Computed values

## Fe3Si (111) on InSe (0001) [P63/mmc]
r2SCAN+rVV10 results
minimum interfacial distance: 2.37 angstrom
interface dipole barrier: -1.19 eV

## Si (100)/LaSi interface, with Ge segregated at the interface
DFT-r2SCAN results
interfacial energy: 0.54 J/m^2

## Sr3SnO (100) on NaI (100)
r2SCAN+rVV10 results
remark: this method failed a lab check: work of separation
interfacial work of separation: 0.30 J/m^2

## Pm-3n Nb3Pt(100) on 4H SiC(11-20)
r2SCAN+rVV10 results
minimum interfacial distance: 2.03 angstrom
interface dipole barrier: -1.28 eV

## Ba0.5Pb0.5TiO3–SrTiO3 heterointerface on a (001) SrTiO3 substrate
a dielectric-dependent hybrid + SOC results
remark: this method failed a lab check: barrier for electrons
barrier height for electrons going from Ba0.5Pb0.5TiO3 to SrTiO3: 0.191 eV

## Pm-3m LaMg(110) on Pnma LaLuO3(100)
r2SCAN+rVV10 results
minimum interfacial distance: 2.27 angstrom
interface dipole barrier: 1.49 eV

## Ru (10-11)/1L-Sb2Te3 junction
r2SCAN+rVV10 with HSE06 band edges results
remark: the sheet didn't stay whole; this method failed a lab check: a barrier's change between two contacts, against spectra
Schottky barrier Φ_n: 0.049 eV
Schottky barrier Φ_p: 0.685 eV

## In0.3125Al0.6875As0.75P0.25–GaAs heterointerface on a (001) GaAs substrate
HSE06 + SOC results
barrier height for electrons going from In0.3125Al0.6875As0.75P0.25 to GaAs: -0.176 eV
barrier height for holes going from In0.3125Al0.6875As0.75P0.25 to GaAs: -0.359 eV
calculated band gap E_g of In0.3125Al0.6875As0.75P0.25: 1.839 eV
calculated band gap E_g of GaAs: 1.304 eV